Calculated properties

Task: estimate the HSE06 result for the Ca$_{Y}$–Zr$_{Y}$ pair in cubic Y$_2$O$_3$ (charge -1, spin 1/2, on the Y site with 6 O at a mean 2.28 Å and the Y site with 6 O at a mean 2.28 Å, about C1 symmetry, nucleus: Y with 6 O at 2.24 to 2.39 Å, 3.8 Å from the atom with the most spin) (remark: hardly checked against measurements for such a metal; the orbital term is left out, and may be large; the isotropic part lacks core polarization).
Answer: isotropic part of the ⁸⁹Y hyperfine tensor -14.6 MHz and ⁸⁹Y dipolar hyperfine coupling constant T (A∥ = A$_{iso}$ + 2T) -2.34 MHz